First-principles data

Formula, System, Theory, Remark, Reaction energy at infinite separation of the adsorbed species [eV]
reaction cyclo[C(CH2CH3)CH2CHCHCHCH]* → PhEt* + H* on Ru(0001), PhEt: ethylbenzene, r²SCAN+rVV10//rev-vdW-DF2, not checked against measurements, -0.73
Mo(CH2CHCH2)2* + H* → Mo(CH2CHCH2)* + CH3CHCH2* on Mo(110), -, optB88-vdW//rev-vdW-DF2, this method puts whole depositions too far uphill, 0.87